Relaxed structures from a DFT study of Ca on Al's site in GaAlSb2 (P-4m2)

They can include metastable forms and reference structures, such as a clean host or a free molecule. Learned potentials proposed many of the starting structures, and made any amorphous part.

A periodic cell (Al23CaGa24Sb48, charge -1), relaxed in r2SCAN+rVV10:
96
Lattice="8.6766 0 -12.2576 4.3383 13.0149 -6.1288 8.6766 4.3383 12.2576" pbc="T T T"
Al 10.878 10.842 -15.318
Sb 10.849 8.67 -13.781
Sb 10.865 13.018 -13.782
Sb 15.183 12.818 -13.637
Ga 8.68 8.661 -12.254
Ga 8.691 13.014 -12.27
Ga 13.011 8.661 -12.243
Ga 13.009 12.956 -12.21
Sb 8.463 2.163 -10.904
Sb 17.339 15.18 -10.759
Sb 8.698 6.505 -10.719
Sb 13.001 6.49 -10.732
Sb 8.68 10.846 -10.743
Sb 13.002 10.804 -10.691
Ca 10.846 2.211 -9.185
Al 6.525 6.501 -9.188
Al 10.853 6.572 -9.151
Al 6.511 10.844 -9.2
Al 15.187 10.839 -9.172
Al 10.844 10.852 -9.194
Sb 6.525 4.328 -7.656
Sb 6.514 8.679 -7.651
Sb 6.513 13.009 -7.654
Sb 10.876 13.02 -7.701
Sb 10.839 8.739 -7.633
Sb 15.181 8.671 -7.636
Sb 15.194 13.025 -7.647
Sb 10.853 4.582 -7.463
Ga 8.73 13.008 -6.18
Ga 21.642 17.325 -6.191
Ga 4.36 4.327 -6.132
Ga 8.66 4.399 -6.072
Ga 13.037 4.41 -6.057
Ga 4.348 8.685 -6.121
Ga 8.678 8.692 -6.118
Ga 13.009 8.692 -6.115
Ga 13.014 13.047 -6.141
Ga 17.367 13.02 -6.132
Sb 4.355 2.167 -4.606
Sb 8.688 2.173 -4.621
Sb 4.344 6.509 -4.61
Sb 8.659 6.561 -4.561
Sb 4.361 10.856 -4.605
Sb 8.672 10.87 -4.605
Sb 12.995 10.885 -4.623
Sb 17.355 10.858 -4.603
Sb 13.09 15.202 -4.592
Sb 17.394 15.192 -4.606
Sb 13.052 6.565 -4.536
Al 2.185 2.161 -3.066
Al 6.53 2.176 -3.082
Al 10.849 2.172 -3.072
Al 2.175 6.494 -3.066
Al 6.505 6.523 -3.058
Al 10.839 10.861 -3.064
Al 15.162 10.879 -3.1
Al 10.908 15.187 -3.09
Al 15.241 15.191 -3.058
Al 10.847 6.522 -3.047
Al 15.213 6.538 -3.024
Al 6.514 10.795 -3.033
Sb 15.153 4.304 -1.58
Sb 6.544 4.356 -1.569
Sb 2.171 4.332 -1.521
Sb 10.846 4.341 -1.521
Sb 6.495 8.64 -1.499
Sb 10.836 8.697 -1.51
Sb 15.159 8.741 -1.545
Sb 10.833 13.027 -1.517
Sb 15.188 13.021 -1.522
Ga 4.394 4.344 -0.055
Ga 8.678 4.342 0.002
Ga 13.018 4.342 -0.007
Ga 8.668 8.688 0.018
Ga 13.007 8.683 0.008
Ga 17.31 8.699 -0.039
Ga 8.68 12.955 0.045
Ga 13.009 13.012 -0.008
Sb 4.558 2.173 1.37
Sb 8.644 6.514 1.528
Sb 12.951 6.512 1.527
Sb 13.027 10.855 1.536
Sb 13.012 15.179 1.524
Sb 8.714 10.824 1.596
Al 15.133 6.499 3.029
Al 10.817 15.153 3.025
Al 6.484 6.5 3.072
Al 10.801 6.501 3.064
Al 10.882 10.817 3.107
Sb 6.495 4.335 4.616
Sb 10.844 4.344 4.617
Sb 10.854 8.653 4.633
Sb 10.859 13.015 4.608
Ga 8.668 4.335 6.131
Ga 8.676 8.675 6.143
Sb 8.684 6.509 7.665

A periodic cell (Al11CaGa12Sb24, charge -1), relaxed in r2SCAN+rVV10 with forces of up to 0.11 eV/Å left:
48
Lattice="-4.3383 -8.6766 -6.1288 4.3383 -8.6766 6.1288 -8.6766 4.3383 6.1288" pbc="T T T"
Al -6.483 -6.541 -3.143
Sb -2.175 -12.961 -1.568
Sb -6.429 -4.382 -1.592
Sb -6.471 -8.659 -1.517
Sb -2.127 -8.732 -1.376
Sb -2.13 -3.962 -1.218
Ga -8.594 -4.383 -0.092
Ga -0.03 -13.051 -0.043
Ga -4.318 -13.023 0.001
Ga -8.657 -8.664 -0.013
Ga -4.318 -8.726 0.052
Ga 0.043 -8.739 0.066
Ga -4.365 -4.286 0.09
Sb -8.444 -2.2 1.321
Sb -0.104 -15.249 1.36
Sb 0.039 -10.92 1.54
Sb -8.639 -6.494 1.511
Sb -4.304 -6.515 1.532
Sb 0.06 -6.494 1.501
Sb -4.343 -10.885 1.562
Sb -4.305 -2.123 1.601
Sb 0.096 -2.096 1.603
Al -2.104 -6.468 3.027
Al -6.514 -10.86 3.079
Al -2.14 -10.855 3.058
Al -6.477 -6.504 3.063
Al -10.767 -6.418 3.122
Al -6.487 -2.134 3.067
Al -2.104 -2.149 3.085
Ca -10.759 -1.925 3.118
Sb -2.105 -8.642 4.528
Sb 2.163 -8.617 4.533
Sb -6.493 -13.042 4.583
Sb -6.494 -8.677 4.592
Sb -6.505 -4.328 4.593
Sb -2.148 -4.329 4.602
Sb -6.509 0.03 4.608
Ga -4.259 -8.684 6.046
Ga 0.026 -8.69 6.116
Ga -4.333 -4.352 6.118
Ga -8.592 0.088 6.237
Sb -4.343 -6.539 7.619
Sb -0.01 -6.525 7.636
Sb -4.318 -2.169 7.627
Al -6.49 -6.464 9.206
Al -2.179 -6.509 9.16
Al -6.478 -2.101 9.182
Ga -4.367 -4.397 12.18

A periodic cell (Al23CaGa24Sb48, charge -1), relaxed in r2SCAN+rVV10:
96
Lattice="8.6766 0 -12.2576 4.3383 13.0149 -6.1288 8.6766 4.3383 12.2576" pbc="T T T"
Al 10.881 10.837 -15.313
Sb 10.855 8.662 -13.777
Sb 10.869 13.012 -13.775
Sb 15.19 12.881 -13.675
Ga 8.694 13.01 -12.267
Ga 8.686 8.652 -12.249
Ga 13.011 8.664 -12.232
Ga 13.028 12.963 -12.221
Sb 8.485 2.143 -10.881
Sb 8.705 6.498 -10.709
Sb 13.002 6.487 -10.726
Sb 8.685 10.842 -10.741
Sb 13.012 10.815 -10.695
Sb 17.344 15.176 -10.747
Ca 10.869 2.323 -9.167
Al 6.529 6.498 -9.183
Al 6.517 10.838 -9.197
Al 15.189 10.838 -9.166
Al 10.854 10.876 -9.197
Al 10.858 6.593 -9.14
Sb 6.527 4.323 -7.652
Sb 6.518 13.004 -7.654
Sb 10.882 13.034 -7.693
Sb 6.515 8.674 -7.646
Sb 15.181 8.668 -7.631
Sb 10.846 8.765 -7.634
Sb 15.195 13.024 -7.64
Sb 10.85 4.649 -7.401
Ga 8.733 12.993 -6.18
Ga 4.363 4.322 -6.128
Ga 4.351 8.679 -6.113
Ga 8.683 8.689 -6.118
Ga 13.011 8.69 -6.109
Ga 13.017 13.044 -6.129
Ga 17.366 13.017 -6.123
Ga 8.643 4.401 -6.047
Ga 13.05 4.411 -6.033
Sb 4.361 2.162 -4.601
Sb 8.69 2.169 -4.613
Sb 4.348 6.503 -4.602
Sb 4.365 10.851 -4.599
Sb 8.678 10.863 -4.6
Sb 13.002 10.88 -4.611
Sb 17.357 10.853 -4.598
Sb 13.091 15.201 -4.585
Sb 17.395 15.189 -4.597
Sb 8.657 6.569 -4.546
Sb 13.064 6.57 -4.517
Al 2.188 2.158 -3.064
Al 6.532 2.191 -3.071
Al 10.852 2.173 -3.062
Al 2.177 6.486 -3.061
Al 10.843 10.857 -3.057
Al 15.168 10.872 -3.088
Al 10.908 15.179 -3.085
Al 15.243 15.187 -3.051
Al 10.851 6.519 -3.039
Al 15.223 6.541 -3.007
Al 6.505 6.55 -3.044
Al 6.519 10.82 -3.028
Sb 15.164 4.303 -1.567
Sb 6.547 4.375 -1.562
Sb 2.175 4.326 -1.513
Sb 10.849 4.34 -1.51
Sb 6.493 8.668 -1.485
Sb 10.839 8.694 -1.501
Sb 15.172 8.739 -1.527
Sb 10.835 13.021 -1.509
Sb 15.192 13.017 -1.513
Ga 4.398 4.336 -0.045
Ga 8.678 4.341 0.009
Ga 13.025 4.338 0.001
Ga 8.669 8.688 0.026
Ga 13.014 8.679 0.014
Ga 17.321 8.681 -0.02
Ga 8.671 12.958 0.042
Ga 13.011 13.008 -0.003
Sb 4.562 2.155 1.37
Sb 8.647 6.514 1.535
Sb 12.957 6.509 1.533
Sb 13.03 10.852 1.542
Sb 13.016 15.175 1.528
Sb 8.711 10.829 1.597
Al 15.139 6.492 3.034
Al 10.824 15.152 3.037
Al 6.485 6.499 3.077
Al 10.806 6.499 3.07
Al 10.881 10.82 3.109
Sb 6.491 4.331 4.619
Sb 10.846 4.342 4.621
Sb 10.854 8.654 4.636
Sb 10.861 13.013 4.617
Ga 8.667 4.33 6.133
Ga 8.676 8.671 6.146
Ga 12.978 17.317 6.075
Sb 8.685 6.504 7.668

A periodic cell (Al11CaGa12Sb24, charge +1), relaxed in r2SCAN+rVV10 with forces of up to 0.11 eV/Å left:
48
Lattice="-4.3383 -8.6766 -6.1288 4.3383 -8.6766 6.1288 -8.6766 4.3383 6.1288" pbc="T T T"
Al -6.532 -6.495 -3.154
Ca -2.25 -6.3 -2.321
Sb -6.532 -8.664 -1.578
Sb -2.194 -13.116 -1.52
Sb -6.572 -4.348 -1.542
Sb -2.196 -9.086 -1.406
Sb -2.192 -3.609 -1.138
Ga -0.01 -17.314 0.003
Ga -0.023 -13.086 -0.017
Ga -0.009 -8.764 -0.014
Ga -4.399 -8.743 -0.014
Ga -8.717 -4.284 0.02
Ga -4.46 -4.265 0.047
Sb -4.4 -10.889 1.544
Sb -0.053 -10.912 1.526
Sb -8.65 -6.527 1.461
Sb -4.329 -6.524 1.478
Sb -0.048 -6.53 1.456
Sb 0.029 -15.193 1.57
Sb -8.809 -2.168 1.589
Sb -4.41 -2.097 1.595
Sb 0.035 -2.103 1.578
Al -10.786 -6.659 2.991
Al -6.512 -6.534 3.03
Al -2.181 -6.521 3.036
Al -6.615 -2.167 3.041
Al -2.176 -2.164 3.04
Al -6.57 -10.863 3.063
Al -2.214 -10.849 3.056
Sb -6.538 -13.027 4.602
Sb -6.53 -8.694 4.589
Sb -2.215 -8.683 4.582
Sb 2.147 -8.637 4.613
Sb -6.54 -4.359 4.561
Sb -2.186 -4.341 4.551
Sb -6.535 0.012 4.581
Ga -4.366 -8.752 6.122
Ga -0.052 -8.678 6.1
Ga -4.359 -4.342 6.057
Ga -0.042 -4.344 6.099
Ga -4.349 -0.008 6.072
Ga -8.618 0.075 6.18
Sb -4.328 -6.511 7.569
Sb -0.057 -6.51 7.63
Sb -4.359 -2.184 7.598
Al -6.509 -6.41 9.03
Al -6.535 -2.185 9.101
Al -2.214 -6.498 9.172

A periodic cell (Al11CaGa12Sb24, charge +1), relaxed in r2SCAN+rVV10 with forces of up to 0.12 eV/Å left:
48
Lattice="-4.3383 -8.6766 -6.1288 4.3383 -8.6766 6.1288 -8.6766 4.3383 6.1288" pbc="T T T"
Al -6.476 -6.502 -3.156
Ca -1.969 -6.294 -2.271
Sb -6.525 -8.668 -1.581
Sb -6.541 -4.351 -1.564
Sb -2.137 -13.143 -1.49
Sb -2.21 -9.088 -1.431
Sb -2.192 -3.591 -1.144
Ga -4.395 -8.746 -0.018
Ga -12.967 -4.268 0.048
Ga -8.687 -4.307 -0.023
Ga -4.449 -4.274 0.038
Sb -8.635 -6.529 1.447
Sb -0.024 -6.522 1.429
Sb -4.376 -10.896 1.535
Sb -0.017 -10.896 1.526
Sb -4.311 -6.528 1.469
Sb -8.743 -2.167 1.499
Sb -4.38 -2.096 1.582
Sb 0.07 -2.106 1.586
Sb 0.153 -15.194 1.678
Al -2.188 -10.846 3.045
Al -10.751 -6.697 3.004
Al -6.497 -6.534 3.015
Al -2.152 -6.507 3.012
Al -6.59 -2.167 3.013
Al -2.151 -2.164 3.033
Al -6.546 -10.86 3.054
Sb -6.532 -4.356 4.542
Sb -2.166 -4.34 4.544
Sb -6.521 -13.026 4.591
Sb -6.506 -8.69 4.581
Sb -2.161 -8.667 4.553
Sb 2.198 -8.617 4.641
Sb -6.529 0.013 4.557
Ga -4.35 -4.34 6.044
Ga -4.316 -8.728 6.076
Ga -0.017 -8.666 6.1
Ga -8.688 -4.434 6.089
Ga -0.014 -4.352 6.087
Ga -4.346 -0.01 6.059
Ga -8.635 -8.778 6.166
Ga -8.604 0.098 6.169
Sb -4.3 -6.509 7.553
Sb -0.012 -6.504 7.636
Sb -4.337 -2.183 7.585
Al -6.47 -6.382 9.032
Al -6.509 -2.187 9.092
Al -2.185 -6.493 9.158

A periodic cell (Al11CaGa12Sb24, charge +1), relaxed in r2SCAN+rVV10 with forces of up to 0.12 eV/Å left:
48
Lattice="-4.3383 -8.6766 -6.1288 4.3383 -8.6766 6.1288 -8.6766 4.3383 6.1288" pbc="T T T"
Al -6.48 -6.498 -3.147
Ca -2.019 -6.452 -2.231
Sb -6.52 -8.669 -1.576
Sb -6.538 -4.348 -1.554
Sb -2.144 -13.13 -1.484
Sb -2.211 -9.223 -1.329
Sb -2.201 -3.698 -1.249
Ga 0.034 -17.28 0.049
Ga -4.417 -8.753 0.02
Ga -8.685 -4.29 -0.014
Ga -4.429 -4.266 0.032
Sb -8.629 -6.522 1.443
Sb -0.03 -6.512 1.435
Sb -0.004 -10.902 1.548
Sb -4.309 -6.518 1.477
Sb -8.761 -2.166 1.534
Sb -4.388 -10.91 1.569
Sb -4.362 -2.107 1.58
Sb 0.044 -2.117 1.565
Sb 0.14 -15.193 1.675
Al -10.767 -6.696 2.964
Al -6.499 -6.534 3.022
Al -2.154 -6.518 3.029
Al -6.581 -2.161 3.007
Al -2.147 -2.169 3.047
Al -6.564 -10.866 3.076
Al -2.184 -10.843 3.059
Sb -6.529 -4.351 4.542
Sb -6.526 -13.03 4.608
Sb -6.508 -8.686 4.589
Sb -2.172 -8.671 4.579
Sb 2.192 -8.597 4.644
Sb -2.165 -4.343 4.554
Sb -6.535 0.01 4.561
Ga -4.332 -8.728 6.106
Ga -0.015 -8.671 6.108
Ga -8.662 -4.432 6.116
Ga -0.019 -4.353 6.103
Ga -4.348 -4.336 6.051
Ga -4.348 -0.006 6.058
Ga -8.641 0.095 6.142
Ga -8.637 -8.767 6.17
Sb -4.305 -6.498 7.564
Sb -0.015 -6.509 7.645
Sb -4.34 -2.176 7.588
Al -6.463 -6.342 9.055
Al -6.513 -2.181 9.097
Al -2.189 -6.492 9.167

A periodic cell (Al11CaGa12Sb24, atomic moments summing to 0.5 μB), relaxed in r2SCAN+rVV10:
48
Lattice="-4.3383 -8.6766 -6.1288 4.3383 -8.6766 6.1288 -8.6766 4.3383 6.1288" pbc="T T T"
Al -6.507 -6.53 -3.164
Ca -2.192 -6.062 -2.7
Sb -2.181 -13.006 -1.558
Sb -6.502 -8.665 -1.555
Sb -6.518 -4.366 -1.589
Sb -2.155 -8.76 -1.449
Sb -2.157 -3.627 -1.02
Ga -4.342 -8.745 -0.005
Ga 0.004 -8.75 0.016
Ga -8.668 -4.345 -0.046
Ga -4.456 -4.317 0.074
Sb -0.031 -15.236 1.446
Sb -8.671 -2.191 1.446
Sb -4.369 -10.891 1.532
Sb -0.009 -10.922 1.508
Sb -8.66 -6.515 1.481
Sb -4.327 -6.546 1.507
Sb 0.011 -6.534 1.497
Sb -4.379 -2.122 1.588
Sb 0.075 -2.099 1.6
Al -2.176 -10.855 3.036
Al -6.508 -6.523 3.04
Al -2.152 -6.493 3.032
Al -6.58 -2.167 3.043
Al -6.537 -10.864 3.055
Al -10.77 -6.477 3.087
Al -2.153 -2.161 3.053
Sb -2.154 -8.673 4.538
Sb -6.517 -13.044 4.57
Sb -6.513 -8.691 4.577
Sb 2.161 -8.631 4.557
Sb -6.534 -4.35 4.572
Sb -2.174 -4.334 4.573
Sb -6.516 0.014 4.574
Ga -8.704 -8.744 6.084
Ga -4.306 -8.729 6.063
Ga -0.01 -8.697 6.093
Ga -0.007 -4.351 6.1
Ga -4.357 -4.345 6.077
Ga -4.335 -0.007 6.088
Ga -8.556 0.049 6.235
Sb -4.335 -6.534 7.573
Sb -0.029 -6.527 7.612
Sb -4.34 -2.181 7.607
Al -2.196 -6.511 9.145
Al -6.499 -6.446 9.096
Al -6.499 -2.123 9.151
Ga -4.353 -4.366 12.208

A periodic cell (Al23CaGa24Sb48, atomic moments summing to 0.5 μB), relaxed in r2SCAN+rVV10:
96
Lattice="8.6766 0 -12.2576 4.3383 13.0149 -6.1288 8.6766 4.3383 12.2576" pbc="T T T"
Al 10.87 10.839 -15.317
Sb 10.858 8.666 -13.782
Sb 10.864 13.013 -13.781
Sb 15.195 12.915 -13.717
Ga 8.69 8.67 -12.264
Ga 13.032 12.949 -12.251
Ga 8.696 13.01 -12.267
Ga 13.01 8.679 -12.239
Sb 8.596 2.154 -10.808
Sb 13.038 6.48 -10.76
Sb 8.677 6.497 -10.741
Sb 8.68 10.845 -10.737
Sb 13.003 10.825 -10.685
Sb 17.352 15.148 -10.724
Al 10.864 6.623 -9.256
Al 6.521 6.511 -9.185
Al 6.515 10.842 -9.193
Al 15.187 10.834 -9.17
Al 10.837 10.892 -9.187
Al 15.192 15.187 -9.179
Ca 10.801 2.576 -8.866
Sb 6.502 4.323 -7.672
Sb 6.511 8.678 -7.643
Sb 10.852 8.743 -7.623
Sb 15.189 8.667 -7.63
Sb 6.519 13.008 -7.65
Sb 10.86 13.041 -7.648
Sb 15.194 13.014 -7.644
Sb 10.863 5.015 -7.158
Ga 4.35 4.324 -6.114
Ga 4.345 8.681 -6.114
Ga 8.672 8.685 -6.115
Ga 13.028 8.685 -6.108
Ga 8.698 13.029 -6.135
Ga 13.022 13.031 -6.128
Ga 17.361 13.016 -6.121
Ga 8.563 4.373 -6.019
Ga 13.149 4.365 -6.006
Sb 8.699 2.138 -4.608
Sb 4.359 2.159 -4.601
Sb 4.345 6.509 -4.602
Sb 4.358 10.85 -4.597
Sb 8.685 10.86 -4.605
Sb 13.009 10.87 -4.603
Sb 17.36 10.854 -4.597
Sb 13.058 15.19 -4.59
Sb 17.379 15.186 -4.596
Sb 8.636 6.572 -4.519
Sb 13.073 6.57 -4.508
Al 2.189 2.16 -3.062
Al 6.527 2.174 -3.072
Al 2.177 6.488 -3.061
Al 6.521 10.825 -3.052
Al 10.845 10.848 -3.057
Al 15.18 10.864 -3.078
Al 10.862 15.161 -3.109
Al 15.217 15.184 -3.057
Al 6.47 6.534 -3.007
Al 10.851 6.509 -3.033
Al 15.248 6.529 -2.997
Sb 2.176 4.329 -1.516
Sb 6.537 4.344 -1.539
Sb 10.85 4.338 -1.506
Sb 15.184 4.319 -1.528
Sb 6.502 8.69 -1.482
Sb 10.842 8.688 -1.502
Sb 15.173 8.727 -1.518
Sb 10.837 13.017 -1.512
Sb 15.188 13.02 -1.516
Ga 4.38 4.285 -0.028
Ga 8.679 4.333 0.012
Ga 13.025 4.335 0.007
Ga 8.675 8.681 0.027
Ga 13.013 8.676 0.015
Ga 17.334 8.653 -0.017
Ga 8.668 12.943 0.024
Ga 13.012 13.009 -0.004
Sb 4.386 2.164 1.492
Sb 8.661 6.508 1.535
Sb 12.969 6.51 1.531
Sb 13.026 10.852 1.537
Sb 13.019 15.177 1.528
Sb 8.707 10.826 1.592
Al 15.165 6.482 3.014
Al 6.498 6.505 3.076
Al 10.821 6.499 3.075
Al 10.879 10.825 3.105
Al 10.848 15.168 3.062
Sb 6.526 4.322 4.595
Sb 10.852 4.337 4.618
Sb 10.856 8.66 4.633
Sb 10.855 13.014 4.619
Ga 8.684 4.329 6.138
Ga 8.683 8.675 6.147
Ga 13.012 17.334 6.112
Sb 8.693 6.506 7.662

A periodic cell (Al11CaGa12Sb24, atomic moments summing to 0.5 μB), relaxed in r2SCAN+rVV10 with forces of up to 0.11 eV/Å left:
48
Lattice="-4.3383 -8.6766 -6.1288 4.3383 -8.6766 6.1288 -8.6766 4.3383 6.1288" pbc="T T T"
Al -6.552 -6.507 -3.157
Ca -2.388 -6.386 -2.681
Sb -2.224 -13.039 -1.577
Sb -6.522 -4.356 -1.559
Sb -6.504 -8.652 -1.549
Sb -2.148 -8.979 -1.316
Sb -2.141 -3.858 -1.184
Ga -0.069 -13.031 -0.075
Ga -4.376 -8.747 0.043
Ga -8.675 -4.309 -0.011
Ga -4.415 -4.272 0.065
Sb -0.141 -15.208 1.369
Sb -0.027 -10.929 1.542
Sb -8.663 -6.502 1.49
Sb -4.337 -6.515 1.505
Sb -0.012 -6.518 1.507
Sb -8.733 -2.175 1.522
Sb -4.407 -10.9 1.571
Sb -4.392 -2.11 1.596
Sb 0.022 -2.084 1.583
Al -10.81 -6.53 3.039
Al -2.173 -6.504 3.049
Al -6.572 -10.867 3.091
Al -2.203 -10.849 3.059
Al -6.511 -6.517 3.05
Al -2.175 -2.155 3.068
Al -6.593 -2.149 3.057
Sb 2.109 -8.666 4.545
Sb -6.537 -13.04 4.606
Sb -6.529 -8.679 4.594
Sb -2.198 -8.674 4.575
Sb -6.528 -4.341 4.581
Sb -2.188 -4.334 4.581
Sb -6.527 0.018 4.607
Ga -4.346 -8.724 6.118
Ga -0.038 -8.686 6.107
Ga 4.266 -8.701 6.05
Ga -4.359 -4.337 6.096
Ga -0.03 -4.344 6.112
Ga -4.335 0.008 6.099
Ga -8.629 -4.407 6.192
Ga -8.594 0.069 6.239
Sb -4.364 -6.517 7.601
Sb -0.077 -6.517 7.631
Sb -4.356 -2.17 7.62
Al -6.524 -6.479 9.123
Al -2.229 -6.505 9.177
Al -6.523 -2.167 9.152

A periodic cell (Al23CaGa24Sb48, atomic moments summing to 0.5 μB), relaxed in r2SCAN+rVV10 with forces of up to 0.12 eV/Å left:
96
Lattice="8.6766 0 -12.2576 4.3383 13.0149 -6.1288 8.6766 4.3383 12.2576" pbc="T T T"
Al 10.861 10.841 -15.32
Sb 10.85 8.67 -13.782
Sb 10.859 13.025 -13.798
Sb 15.211 12.661 -13.578
Ga 8.682 8.669 -12.263
Ga 12.999 8.688 -12.237
Ga 12.985 12.975 -12.218
Sb 8.538 2.158 -10.882
Sb 8.683 6.505 -10.738
Sb 13.018 6.492 -10.75
Sb 12.986 10.822 -10.668
Sb 8.676 10.851 -10.747
Sb 17.342 15.177 -10.746
Al 6.524 6.509 -9.189
Al 10.855 6.609 -9.23
Al 15.184 10.845 -9.168
Al 6.513 10.85 -9.197
Al 10.81 10.897 -9.168
Ca 10.694 2.242 -8.865
Sb 6.531 4.326 -7.668
Sb 6.515 8.682 -7.651
Sb 6.516 13.015 -7.655
Sb 10.845 13.055 -7.656
Sb 10.847 8.733 -7.646
Sb 15.185 8.668 -7.633
Sb 15.188 13.022 -7.641
Sb 10.879 4.763 -7.377
Ga 4.354 0.004 -6.144
Ga 4.367 4.327 -6.13
Ga 8.645 4.425 -6.062
Ga 4.346 8.678 -6.123
Ga 8.678 8.671 -6.122
Ga 13.008 8.675 -6.121
Ga 13.004 13.038 -6.136
Ga 17.359 13.016 -6.123
Ga 8.689 13.059 -6.126
Ga 13.089 4.403 -6.042
Sb 4.36 2.168 -4.608
Sb 8.7 2.181 -4.625
Sb 4.343 6.506 -4.609
Sb 4.34 10.852 -4.615
Sb 8.691 10.858 -4.625
Sb 12.997 10.869 -4.623
Sb 17.352 10.857 -4.596
Sb 13.047 15.191 -4.592
Sb 17.37 15.188 -4.601
Sb 8.621 6.563 -4.517
Sb 13.059 6.561 -4.519
Al 2.183 2.164 -3.07
Al 6.528 2.177 -3.084
Al 10.848 2.17 -3.061
Al 2.174 6.493 -3.066
Al 6.514 10.747 -3.101
Al 10.84 10.846 -3.062
Al 15.16 10.868 -3.091
Al 15.206 15.19 -3.058
Al 6.466 6.506 -3.009
Al 10.839 6.51 -3.045
Al 15.222 6.537 -3.007
Sb 15.158 4.306 -1.561
Sb 2.174 4.331 -1.521
Sb 6.511 4.319 -1.523
Sb 10.839 4.336 -1.514
Sb 6.488 8.646 -1.473
Sb 10.838 8.686 -1.507
Sb 15.166 8.733 -1.529
Sb 10.857 13.017 -1.52
Sb 15.188 13.021 -1.524
Ga 4.351 4.296 -0.001
Ga 8.666 4.332 0.005
Ga 13.013 4.336 -0.003
Ga 8.672 8.682 0.021
Ga 13.009 8.679 0.01
Ga 17.326 8.691 -0.037
Ga 13.022 13.013 0
Ga 8.729 12.957 0.057
Sb 4.359 2.166 1.53
Sb 8.646 6.504 1.531
Sb 12.951 6.51 1.524
Sb 13.029 10.852 1.535
Sb 13.015 15.182 1.526
Sb 8.716 10.813 1.604
Al 6.513 2.166 3.031
Al 15.151 6.505 2.995
Al 10.829 15.156 3.041
Al 6.485 6.505 3.073
Al 10.806 6.503 3.066
Al 10.89 10.818 3.114
Sb 6.512 4.329 4.609
Sb 10.847 4.343 4.615
Sb 10.858 8.653 4.636
Sb 10.854 13.011 4.615
Ga 8.676 4.337 6.133
Ga 8.679 8.679 6.147
Ga 12.982 17.33 6.071
Sb 8.681 6.51 7.662

A periodic cell (Al11CaGa12Sb24, atomic moments summing to 0.5 μB), relaxed in r2SCAN+rVV10 with forces of up to 0.18 eV/Å left:
48
Lattice="-4.3383 -8.6766 -6.1288 4.3383 -8.6766 6.1288 -8.6766 4.3383 6.1288" pbc="T T T"
Al -6.534 -6.519 -3.149
Ca -2.316 -6.497 -2.732
Sb -2.229 -13.03 -1.574
Sb -6.508 -4.367 -1.566
Sb -6.508 -8.656 -1.538
Sb -2.167 -9.038 -1.249
Sb -2.145 -3.97 -1.232
Ga -0.078 -13.027 -0.07
Ga -8.659 -4.317 -0.03
Ga -4.401 -8.733 0.072
Ga 0.053 -8.724 0.087
Ga -4.403 -4.263 0.056
Ga 0.069 -4.255 0.105
Sb -0.109 -15.212 1.366
Sb -0.022 -10.927 1.548
Sb -8.66 -6.5 1.49
Sb -4.352 -6.495 1.516
Sb -0.005 -6.496 1.52
Sb -8.7 -2.174 1.486
Sb -4.417 -10.901 1.589
Sb -4.379 -2.112 1.6
Sb 0.007 -2.077 1.582
Al -10.819 -6.526 3.026
Al -2.176 -6.495 3.045
Al -6.584 -2.146 3.05
Al -6.584 -10.874 3.102
Al -2.201 -10.85 3.061
Al -6.52 -6.514 3.065
Al -2.175 -2.16 3.08
Sb 2.106 -8.685 4.546
Sb -6.537 -13.051 4.613
Sb -6.54 -8.681 4.6
Sb -2.192 -8.664 4.568
Sb -6.537 -4.331 4.589
Sb -2.196 -4.338 4.596
Sb -6.538 0.017 4.605
Ga 4.259 -8.701 6.044
Ga -4.345 -8.712 6.098
Ga -0.036 -8.687 6.109
Ga -4.37 -4.342 6.108
Ga -0.032 -4.338 6.118
Ga -4.347 0.011 6.096
Sb -4.366 -6.526 7.609
Sb -0.066 -6.517 7.636
Sb -4.364 -2.165 7.623
Al -6.521 -6.504 9.145
Al -2.224 -6.508 9.171
Al -6.521 -2.174 9.17
